Simulation summary

Formula, Symmetry, Case, Method, Result
Ti6RhNi, "Pm-3, cubic", -, MACE-MPA-0 (machine-learned potential), lowest optical phonon at the zone centre (negative if imaginary) 112.6 cm⁻¹
Zr2InN, P63/mmc, "+1.5% uniaxial strain along [0001], other dimensions held", PBEsol, lowest optical phonon at the zone centre (negative if imaginary) 63.06 cm⁻¹
Ga3SeS, "P2/m, monoclinic", -, r²SCAN, lowest optical phonon at the zone centre (negative if imaginary) 38.23 cm⁻¹
Tl2SiSe3, "P-1, triclinic", -2.4% (001) biaxial strain, PBEsol, lowest optical phonon at the zone centre (negative if imaginary) 25.04 cm⁻¹
MgAg2Cu, "I4/mmm, tetragonal", +2.4% (110) biaxial strain, r²SCAN, lowest optical phonon at the zone centre (negative if imaginary) 81.29 cm⁻¹
Mg2CdHg4Te7, "R3m, rhombohedral", -, PET-OMat-S+D3(BJ) (machine-learned potential), lowest optical phonon at the zone centre (negative if imaginary) 12.62 cm⁻¹
PbGe, "Cm, monoclinic", constrained to the SnGe lattice, PBEsol, lowest optical phonon at the zone centre (negative if imaginary) 13.99 cm⁻¹
BeHgGeS4, I-4, -, PBEsol, lowest optical phonon at the zone centre (negative if imaginary) 61.65 cm⁻¹; mean electronic relative permittivity 7.453; long-wavelength refractive index (mean over directions) 2.730
Ti, P6/mmm, -, MEAM (force field), lowest optical phonon at the zone centre (negative if imaginary) 75.30 cm⁻¹
Ba4N2FCl, "R-3m, rhombohedral", -, r²SCAN, lowest optical phonon at the zone centre (negative if imaginary) 27.09 cm⁻¹
rock-salt ScS, -, uniaxially strained by +3.6% along [110], HSEsol, lowest optical phonon at the zone centre (negative if imaginary) 325.8 cm⁻¹
GaVO4, "Fd-3m, cubic", -, PBEsol, lowest optical phonon at the zone centre (negative if imaginary) 109.6 cm⁻¹; mean electronic relative permittivity 4.734; long-wavelength refractive index (mean over directions) 2.176; birefringence (extraordinary less ordinary index) 0.000
TiSiO4, "Cmmm, orthorhombic", P = 5 GPa, PBEsol, lowest optical phonon at the zone centre (negative if imaginary) 113.5 cm⁻¹; mean lattice thermal conductivity at 300 K 29.73 W/(m K); mean lattice thermal conductivity at 300 K with a single isotope of each element 30.01 W/(m K)
Pd3Ag, Pm-3m, "-2.25% biaxial strain in the (001) plane, other dimensions held", r²SCAN, lowest optical phonon at the zone centre (negative if imaginary) 149.6 cm⁻¹
MgTiF6, C2/m, -, r2SCAN+D3(BJ)-ATM, lowest optical phonon at the zone centre (negative if imaginary) -32.76 cm⁻¹; mean electronic relative permittivity 2.215; long-wavelength refractive index (mean over directions) 1.488
rutile SnO2, "P4_2/mnm, tetragonal", uniaxially strained by +1.6% along [110], AM05, lowest optical phonon at the zone centre (negative if imaginary) 117.6 cm⁻¹